First-principles data

With r2SCAN, we obtain for yttrium beryllium oxide (Y2Be4O7) (P-4) a bulk modulus of 150 GPa.
Calculations on intermetallic Fe2Zn (Fd-3m) with r2SCAN yield a formation energy of 0.23 eV/atom.
Calculations on intermetallic MoBe22 (Fd-3m) (compare: mixture) with PBEsol yield a volume in PBEsol of 8.31 Å³ per atom and a formation energy in PBEsol of -0.046 eV per atom.
Calculations on intermetallic Zr4Ru (I4/m) with r2SCAN yield a density of 7.46 g/cm³, a cohesive energy of 6.08 eV/atom and a states at Fermi level of 1.106 per eV per atom.
With r2SCAN, we obtain for Pm4Lu2O9 (Cm) a density of 8.19 g/cm³ and an energy above competing phases of 33 meV/atom.
With r2SCAN, we obtain for praseodymium cobalt aluminum oxide (Pr2CoAlO6) (R-3) a volume of 10.8 Å³/atom.
Calculations on Ba2ZnBi2 (Ibam) with r²SCAN+rVV10 yield a formation energy of -0.94 eV/atom.
With r²SCAN+U, we obtain for lithium yttrium vanadium oxide (LiYVO4) (P-421m) a formation energy of -3.01 eV/atom.
With r2SCAN, we obtain for CaIrO3-type NaNiF3 a formation energy of -2.56 eV/atom.
Calculations on HClO (Cc) with r²SCAN+D4 yield a density of 1.51 g/cm³ and an energy above competing phases of 175 meV/atom.
Calculations on titanium vanadium germanide (TiV2Ge2) (P4/mbm) with r2SCAN yield a shear modulus of 97 GPa and a Young's modulus of 245 GPa.
With r²SCAN+U, we obtain for VOClF (Ima2) a shear modulus of 18 GPa and a Young's modulus of 48.5 GPa.